{"compound": "ordered In₀.₂Al₀.₈P₀.₄Sb₀.₆", "space_group": "R3m, no. 160", "method": "MGGAC", "mean electron mass [electron masses]": 0.22}
{"compound": "NaLi₂VO₄", "space_group": "I4̄2m, no. 121", "method": "MS2", "mean electron mass [electron masses]": 2.25}